crystal, symmetry, system, theory, remark, result
zinc-blende GaAs, F-43m, "Sn on Ga's site next to interstitial H, charge +1, spin 1/2, about C3v symmetry, nucleus: Ga with 4 As at 2.44 to 2.48 Å and 1 H at 2.74 Å, 4.1 Å from the atom with the most spin, mean of 3 alike", PBEsol on HSE06 geometries, this charge is never the stable one, Voronoi atomic spin population ρ 0.010 electrons
4H-silicon carbide, P6₃mc, "F(C)-Ti(Si) pair, 4H polytype, charge 0, spin 1/2, on the hexagonal site of Si and the quasi-cubic site of C, about Cs symmetry, nucleus: F with 1 Si at 1.62 Å and 1 Ti at 2.02 Å, part of the defect, 2.02 Å from the atom with the most spin", r2SCAN on HSE06 geometries, -, Voronoi atomic spin population ρ 0.060 electrons
diamond cubic silicon, Fd-3m, "Au(Si)-S(Si) pair, charge +1, spin 1, about C3v symmetry, nucleus: Si with 4 Si at 2.33 to 2.36 Å, 3.81 Å from the atom with the most spin, mean of 3 alike", DD-PBE0 on HSE06 geometries, the ground state is unsure, Voronoi atomic spin population ρ 0.008 electrons
ferroelectric orthorhombic hafnia, -, "C(O)-V(O) pair, charge +1, spin 1/2, on the O site with 4 Hf at a mean 2.18 Å and the O site with 4 Hf at a mean 2.18 Å, about C1 symmetry, nucleus: Hf with 6 O at 2.06 to 2.25 Å and 1 C at 2.32 Å, 2.32 Å from the atom with the most spin", PBEsol on HSE06 geometries, this charge is never the stable one; the electron may be partly the host's own, Voronoi atomic spin population ρ 0.043 electrons
alpha-aluminum oxide, -, "point defect Taᵢ, charge +1, spin 1, about S6 symmetry, nucleus: Ta with 6 O at 2.15 Å and 2 Al at 2.30 Å, part of the defect and with the most spin", PBEsol on HSE06 geometries, -, Voronoi atomic spin population ρ 1.240 electrons
C, Fd-3m, "Hg on C's site, charge +1, spin 3/2, about Td symmetry, nucleus: Hg with 4 C at 1.94 Å, part of the defect, 1.94 Å from the atom with the most spin", PBEsol on HSE06 geometries, -, Voronoi atomic spin population ρ 0.389 electrons
rutile SnO2, P42/mnm, "Zn on Sn's site next to Zn on Sn's site, charge -3, spin 1/2, about Cs symmetry, nucleus: Sn with 6 O at 2.00 to 2.08 Å, 4.66 Å from the atom with the most spin", r2SCAN on HSE06 geometries, -, Voronoi atomic spin population ρ -0.001 electrons
baddeleyite (zirconium dioxide), -, "Cl(O)-V(O) pair, charge +2, spin 1/2, on the O site with 3 Zr at a mean 2.09 Å and the O site with 3 Zr at a mean 2.09 Å, about C1 symmetry, nucleus: Zr with 6 O at 2.03 to 2.29 Å and 1 Cl at 2.55 Å, 6.07 Å from the atom with the most spin", PBEsol on HSE06 geometries, -, Voronoi atomic spin population ρ 0.017 electrons
diamond-cubic Ge, Fd-3m, "Fe on Ge's site, at the measured lattice, charge -2, spin 2, about D2d symmetry, nucleus: Ge with 1 Fe at 2.40 Å and 3 Ge at 2.44 to 2.45 Å, 2.4 Å from the atom with the most spin, mean of 4 alike", r2SCAN on HSE06 geometries, -, Voronoi atomic spin population ρ 0.019 electrons
ordered Hf₀.₅Zr₀.₅O₂, Pc, "W(Hf)-Y(Hf) pair, polar orthorhombic phase, Hf and Zr in alternate (001) planes, charge -1, spin 1, about C1 symmetry, nucleus: Zr with 7 O at 2.04 to 2.31 Å, 3.43 Å from the atom with the most spin", HSE06, -, Voronoi atomic spin population ρ 0.006 electrons; N_s↑ − N_s↓ in the atom's PAW sphere 0.001 electrons; d-projected spin magnetization within the atom's PAW sphere 0.004 electrons
A-type lanthana, -, "Si(La)-V(O) pair, charge +2, spin 1/2, on the O site with 6 La at a mean 2.73 Å, about Cs symmetry, nucleus: Si with 4 O at 1.65 to 1.68 Å, part of the defect, 6.0 Å from the atom with the most spin", r2SCAN on HSE06 geometries, -, Voronoi atomic spin population ρ 0.001 electrons
bixbyite yttria, -, "Ca(Y)-N(O) pair, charge +1, spin 1/2, on the Y site with 6 O at a mean 2.28 Å, about C1 symmetry, nucleus: Y with 6 O at 2.24 to 2.35 Å, 5.01 Å from the atom with the most spin", r2SCAN on HSE06 geometries, -, Voronoi atomic spin population ρ 0.001 electrons
wurtzite aluminum nitride, -, "Hf(Al)-V(N) pair, charge -1, spin 1/2, about C1 symmetry, nucleus: Hf with 4 N at 2.09 to 2.93 Å, part of the defect and with the most spin", r2SCAN on HSE06 geometries, -, Voronoi atomic spin population ρ 0.329 electrons
hafnium orthosilicate, I4₁/amd, "Al(Si)-Y(Hf) pair, charge -1, spin 1/2, about Cs symmetry, nucleus: Y with 8 O at 2.17 to 2.40 Å, part of the defect, 2.28 Å from the atom with the most spin", DD-PBE0 on HSE06 geometries, -, Voronoi atomic spin population ρ -0.004 electrons
zinc-blende Si₀.₅Ge₀.₅, -, "P(Ge)-P(Si) pair, an ordered alloy, charge +1, spin 1/2, about C3v symmetry, nucleus: P with 3 Si at 2.30 Å, part of the defect, 2.68 Å from the atom with the most spin", DD-PBE0 on HSE06 geometries, -, Voronoi atomic spin population ρ 0.267 electrons
zinc-blende indium(III) phosphide, F-43m, "point defect In(P), charge 0, spin 1, about C3v symmetry, nucleus: In with 4 In at 2.65 to 2.79 Å, part of the defect and with the most spin", PBEsol on HSE06 geometries, -, Voronoi atomic spin population ρ 0.494 electrons